With LAK on r²SCAN geometries, we obtain for an O atom (bonded to 3 In and 1 Zn; 3.42 Å from the defect) at an O vacancy holding two H (charge 0; as two H on metals; the missing O was bonded to 2 In and 2 Zn; nearest metals Zn at 1.9 Å, In at 2.2 Å, Zn at 2.5 Å, In at 2.5 Å and Zn at 3.0 Å) in non-crystalline In–Ga–Zn oxide with [In]:[Ga]:[Zn] = 3:1:1 (remark: such values missed their lab check; a learned potential made the glass) a ¹⁷O C_Q of 1.52 MHz.

With LAK on r²SCAN geometries, we obtain for an O atom (neighbours Ga at 1.83 Å (which has 4 O), Zn at 1.95 Å (4 O), In at 2.04 Å (6 O); 2.49 Å from the defect) at interstitial H (charge -1; as H on metal; nearest metals Zn at 1.6 Å, Zn at 1.7 Å, Zn at 2.9 Å, In at 2.9 Å and Ga at 3.0 Å) in non-crystalline In–Ga–Zn oxide with [In]:[Ga]:[Zn] = 5:1:3 (remark: such values missed their lab check; a learned potential made the glass; usually not the lowest form at this charge) a ¹⁷O C_Q of 5.37 MHz and an electric-field-gradient (EFG) asymmetry η of 0.66.

With HSE06 on r²SCAN geometries, we obtain for an O atom (bonded to 1 Ga and 2 Zn; 3.02 Å from the defect) at an O vacancy holding one H (charge -1; as H on metal; the missing O was bonded to 2 In and 1 Zn; nearest metals Zn at 1.8 Å, In at 2.3 Å, In at 2.3 Å, Ga at 3.2 Å and Ga at 3.7 Å) in low-density a-InGaZnO₄ (ρ = 4.75 g/cm³) (remark: such values missed their lab check; a learned potential made the glass; metals trap two of the electrons, and in HSE06 such forms are almost never as stable as charge +1) a ¹⁷O C_Q of 5.82 MHz.

With HSE06 on r²SCAN geometries, we obtain for an O atom (neighbours Zn at 1.97 Å (which has 3 O), Zn at 1.99 Å (4 O), In at 2.12 Å (6 O), Zn at 2.15 Å (4 O); H at 2.24 Å; 2.04 Å from the defect) at an O vacancy holding one H (charge -1; as H on metal; the missing O was bonded to 4 Zn; nearest metals Zn at 1.5 Å, Zn at 1.7 Å, In at 2.1 Å, Zn at 2.7 Å and Zn at 3.3 Å) in non-crystalline In–Ga–Zn oxide with [In]:[Ga]:[Zn] = 1:1:4 (remark: such values missed their lab check; a learned potential made the glass; it may ionize in a larger cell; metals trap two of the electrons, and in HSE06 such forms are almost never as stable as charge +1) a ¹⁷O C_Q of 2.04 MHz and an electric-field-gradient (EFG) asymmetry η of 0.71.

Calculations on an O atom (bonded to 1 Ga and 2 Zn; 3.76 Å from the defect) at interstitial H (charge -1; as H on metal; nearest metals Zn at 1.6 Å, Zn at 1.7 Å, Zn at 3.2 Å, Zn at 3.2 Å and Zn at 3.2 Å) in a-GaZnO (Ga:Zn = 1:5) with LAK on r²SCAN geometries (remark: such values missed their lab check; a learned potential made the glass; usually not the lowest form at this charge) yield a ¹⁷O C_Q of 4.34 MHz.

With r²SCAN, we obtain for an O atom (bonded to 1 Ga and 2 Zn; 2.59 Å from the defect) at interstitial H (charge -1; as a hydroxyl; nearest metals Zn at 2.1 Å, Zn at 2.3 Å, Ga at 2.3 Å, In at 2.7 Å and In at 3.0 Å) in non-crystalline In–Ga–Zn oxide with [In]:[Ga]:[Zn] = 2:1:1 (remark: such values missed their lab check; a learned potential made the glass; it may ionize in a larger cell; metals trap two of the electrons, and in HSE06 such forms are almost never as stable as charge +1; the sign means little, as η is near 1) a ¹⁷O C_Q of 4.66 MHz and an electric-field-gradient (EFG) asymmetry η of 0.98.

With r²SCAN with semicore states, we obtain for an O atom (bonded to 2 In and 2 Zn at 1.95 to 2.42 Å) in amorphous In-Ga-Zn oxide (In:Ga:Zn = 5:1:6) (defect-free, quenched sample 3) (remark: such values missed their lab check; a learned potential made the glass) a ¹⁷O C_Q of 2.72 MHz.

Calculations on an O atom (neighbours Zn at 1.88 Å (which has 4 O), Zn at 1.95 Å (5 O), In at 2.10 Å (5 O); 2.62 Å from the defect) at interstitial H (charge -1; as H on metal; nearest metals In at 1.8 Å, In at 2.5 Å, In at 2.9 Å, Zn at 3.3 Å and Zn at 3.5 Å) in amorphous In-Ga-Zn oxide (In:Ga:Zn = 4:1:1) with r²SCAN (remark: such values missed their lab check; a learned potential made the glass; usually not the lowest form at this charge; includes a lasting rearrangement of the glass) yield a ¹⁷O C_Q of 4.52 MHz and an electric-field-gradient (EFG) asymmetry η of 0.42.

With r²SCAN, we obtain for an O atom (bonded to 3 Ga; 3.69 Å from the defect) at interstitial H (charge -1; as H on metal; nearest metals Ga at 1.7 Å, Ga at 1.8 Å, Ga at 2.6 Å, Ga at 3.2 Å and Ga at 3.4 Å) in amorphous form of Ga₂O₃ (remark: such values missed their lab check; a learned potential made the glass; usually not the lowest form at this charge) a ¹⁷O C_Q of 5.03 MHz and an electric-field-gradient (EFG) asymmetry η of 0.22.

Calculations on an O atom (bonded to 1 Ga and 2 Zn; 3.28 Å from the defect) at an O vacancy (charge +2; the missing O was bonded to 1 Ga and 3 Zn; nearest metals Ga at 2.5 Å, Zn at 2.6 Å, Zn at 2.7 Å, Zn at 2.8 Å and Ga at 3.6 Å) in amorphous Ga-Zn oxide (Ga:Zn = 1:1) with HSE06 on r²SCAN geometries (remark: such values missed their lab check; a learned potential made the glass; includes a lasting rearrangement of the glass) yield a ¹⁷O C_Q of 5.69 MHz.

With LAK on r²SCAN geometries, we obtain for an O atom (bonded to 2 Ga and 1 Zn at 1.83 to 1.97 Å) in a-GaZnO (Ga:Zn = 1:2) (defect-free, quenched sample 2) (remark: such values missed their lab check; a learned potential made the glass) a ¹⁷O C_Q of 3.64 MHz.

With r²SCAN, we obtain for an O atom (bonded to 2 In and 1 Ga at 1.86 to 2.19 Å) in a-InGaO (In:Ga = 1:2) (defect-free, quenched sample 1) (remark: such values missed their lab check; a learned potential made the glass) a ¹⁷O C_Q of 4.16 MHz and an electric-field-gradient (EFG) asymmetry η of 0.43.

Calculations on an O atom (bonded to 3 In; 3.16 Å from the defect) at an O vacancy (charge 0; the missing O was bonded to 3 In; nearest metals In at 1.8 Å, In at 1.8 Å, In at 2.5 Å, In at 3.4 Å and In at 3.7 Å) in amorphous form of In₂O₃ with LAK on r²SCAN geometries (remark: such values missed their lab check; a learned potential made the glass) yield a ¹⁷O C_Q of 5.27 MHz.

With LAK on r²SCAN geometries, we obtain for an O atom (bonded to 4 In; 3.55 Å from the defect) at interstitial H (charge +1; as a hydroxyl; nearest metals Ga at 2.4 Å, In at 2.5 Å, Ga at 2.5 Å, In at 2.5 Å and In at 2.6 Å) in a-InGaO (In:Ga = 3:1) (remark: such values missed their lab check; a learned potential made the glass; the structure isn't a minimum in HSE06) a ¹⁷O C_Q of 1.77 MHz.

Calculations on an O atom (bonded to 2 In and 2 Zn; 3.77 Å from the defect) at an O vacancy holding one H (charge -1; as H on metal; the missing O was bonded to 2 Ga and 2 Zn; nearest metals Ga at 1.3 Å, Zn at 1.8 Å, Zn at 2.0 Å, Zn at 3.1 Å and Ga at 3.6 Å) in non-crystalline In–Ga–Zn oxide with [In]:[Ga]:[Zn] = 1:3:6 with LAK on r²SCAN geometries (remark: such values missed their lab check; a learned potential made the glass; metals trap two of the electrons, and in HSE06 such forms are almost never as stable as charge +1; includes a lasting rearrangement of the glass) yield a ¹⁷O C_Q of 2.97 MHz.

Calculations on an O atom (bonded to 3 In and 1 Zn; 3.50 Å from the defect) at interstitial H (charge -1; as H on metal; nearest metals In at 1.8 Å, Zn at 2.3 Å, In at 2.8 Å, Zn at 3.0 Å and Zn at 3.1 Å) in amorphous In-Ga-Zn oxide (In:Ga:Zn = 4:2:3) with LAK on r²SCAN geometries (remark: such values missed their lab check; a learned potential made the glass; usually not the lowest form at this charge; the sign means little, as η is near 1) yield a ¹⁷O C_Q of -2.74 MHz.

Calculations on an O atom (bonded to 1 In and 2 Ga at 1.84 to 2.09 Å) in a-InGaO (In:Ga = 1:5) (defect-free, quenched sample 1) with HSE06 on r²SCAN geometries (remark: such values missed their lab check; a learned potential made the glass) yield a ¹⁷O C_Q of 5.26 MHz.

With r²SCAN, we obtain for an O atom (bonded to 3 In and 1 Zn at 1.93 to 2.27 Å) in amorphous In-Ga-Zn oxide (In:Ga:Zn = 3:2:1) (defect-free, quenched sample 1) (remark: such values missed their lab check; a learned potential made the glass) a ¹⁷O C_Q of 1.83 MHz and an electric-field-gradient (EFG) asymmetry η of 0.40.

Calculations on an O atom (bonded to 3 In; to 4 In without the defect; 3.75 Å from the defect) at interstitial H (charge +1; as a hydroxyl; nearest metals Zn at 2.6 Å, In at 2.7 Å, Zn at 2.8 Å, In at 2.9 Å and In at 3.2 Å) in a-InZnO (In:Zn = 5:1) with r²SCAN (remark: such values missed their lab check; a learned potential made the glass) yield a ¹⁷O C_Q of 4.16 MHz and an electric-field-gradient (EFG) asymmetry η of 0.61.

With HSE06 on r²SCAN geometries, we obtain for an O atom (bonded to 4 Zn; 3.68 Å from the defect) at interstitial H (charge +1; as a hydroxyl; nearest metals Zn at 2.5 Å, In at 2.6 Å, Zn at 2.6 Å, Zn at 2.6 Å and Zn at 2.6 Å) in a-InZnO (In:Zn = 1:3) (remark: such values missed their lab check; a learned potential made the glass) a ¹⁷O C_Q of 5.34 MHz.

With r²SCAN, we obtain for an O atom (bonded to 2 Ga and 1 Zn; 3.72 Å from the defect) at interstitial H (charge -1; as a hydroxyl; nearest metals Ga at 2.4 Å, Zn at 2.6 Å, In at 3.0 Å, Ga at 3.1 Å and Zn at 3.3 Å) in non-crystalline In–Ga–Zn oxide with [In]:[Ga]:[Zn] = 1:3:2 (remark: such values missed their lab check; a learned potential made the glass; metals trap two of the electrons, and in HSE06 such forms are almost never as stable as charge +1; includes a lasting rearrangement of the glass) a ¹⁷O C_Q of 4.13 MHz and an electric-field-gradient (EFG) asymmetry η of 0.39.

With LAK on r²SCAN geometries, we obtain for an O atom (bonded to 1 In and 2 Ga; 2.78 Å from the defect) at an O vacancy (charge +2; the missing O was bonded to 1 In and 2 Ga; nearest metals In at 2.2 Å, Ga at 2.7 Å, Ga at 2.8 Å, In at 3.3 Å and Ga at 3.5 Å) in amorphous In-Ga-Zn oxide (In:Ga:Zn = 1:4:1) (remark: such values missed their lab check; a learned potential made the glass) a ¹⁷O C_Q of -4.22 MHz.

With LAK on r²SCAN geometries, we obtain for an O atom (bonded to 2 In and 1 Zn; 3.97 Å from the defect) at an O vacancy holding one H (charge +1; as H on metal; the missing O was bonded to 1 In and 3 Zn; nearest metals Zn at 1.7 Å, In at 2.2 Å, Zn at 2.4 Å, Zn at 2.5 Å and In at 3.3 Å) in amorphous In-Zn oxide (In:Zn = 1:1) (remark: such values missed their lab check; a learned potential made the glass; the sign means little, as η is near 1) a ¹⁷O C_Q of -3.39 MHz.

Calculations on an O atom (bonded to 3 In and 1 Zn; 3.52 Å from the defect) at an O vacancy (charge +2; the missing O was bonded to 3 In and 1 Zn; nearest metals Zn at 2.1 Å, In at 2.2 Å, In at 2.3 Å, In at 2.3 Å and Ga at 3.4 Å) in non-crystalline In–Ga–Zn oxide with [In]:[Ga]:[Zn] = 10:1:1 with LAK on r²SCAN geometries (remark: such values missed their lab check; a learned potential made the glass) yield a ¹⁷O C_Q of 3.08 MHz.

Calculations on an O atom (bonded to 3 In and 1 Zn; 2.77 Å from the defect) at interstitial H (charge -1; as a hydroxyl; nearest metals Zn at 2.3 Å, Zn at 2.5 Å, In at 2.7 Å, In at 2.9 Å and In at 2.9 Å) in amorphous In-Zn oxide (In:Zn = 2:1) with r²SCAN (remark: such values missed their lab check; a learned potential made the glass; it may ionize in a larger cell; metals trap two of the electrons, and in HSE06 such forms are almost never as stable as charge +1; includes a lasting rearrangement of the glass) yield a ¹⁷O C_Q of 0.35 MHz and an electric-field-gradient (EFG) asymmetry η of 0.73.

Calculations on an O atom (bonded to 1 In and 2 Ga; 3.09 Å from the defect) at an O vacancy (charge 0; the missing O was bonded to 2 Ga and 1 Zn; nearest metals Ga at 1.5 Å, Ga at 1.6 Å, Zn at 2.1 Å, Zn at 3.4 Å and Ga at 3.5 Å) in amorphous In-Ga-Zn oxide (In:Ga:Zn = 1:2:1) with LAK on r²SCAN geometries (remark: such values missed their lab check; a learned potential made the glass) yield a ¹⁷O C_Q of 4.99 MHz.

Calculations on an O atom (bonded to 3 In and 1 Ga; 3.12 Å from the defect) at interstitial H (charge +1; as a hydroxyl; nearest metals In at 2.6 Å, In at 2.7 Å, In at 2.7 Å, In at 3.0 Å and Ga at 3.0 Å) in a-InGaO (In:Ga = 1:1) with r²SCAN (remark: such values missed their lab check; a learned potential made the glass; includes a lasting rearrangement of the glass) yield a ¹⁷O C_Q of -1.94 MHz and an electric-field-gradient (EFG) asymmetry η of 0.62.

With LAK on r²SCAN geometries, we obtain for an O atom (bonded to 2 In and 2 Zn; 2.46 Å from the defect) at interstitial H (charge -1; as H on metal; nearest metals Zn at 1.6 Å, In at 2.0 Å, Zn at 2.3 Å, Zn at 2.8 Å and In at 3.3 Å) in amorphous In-Zn oxide (In:Zn = 1:2) (remark: such values missed their lab check; a learned potential made the glass; usually not the lowest form at this charge) a ¹⁷O C_Q of 1.67 MHz.

With HSE06 on r²SCAN geometries, we obtain for an O atom (bonded to 2 In and 1 Ga at 1.90 to 2.14 Å) in non-crystalline In–Ga–Zn oxide with [In]:[Ga]:[Zn] = 2:2:1 (defect-free, quenched sample 8) (remark: such values missed their lab check; a learned potential made the glass) a ¹⁷O C_Q of 6.43 MHz.

With LAK on r²SCAN geometries, we obtain for an O atom (bonded to 1 In and 3 Zn at 1.94 to 2.25 Å) in non-crystalline In–Ga–Zn oxide with [In]:[Ga]:[Zn] = 1:1:2 (defect-free, quenched sample 1) (remark: such values missed their lab check; a learned potential made the glass) a ¹⁷O C_Q of 0.89 MHz.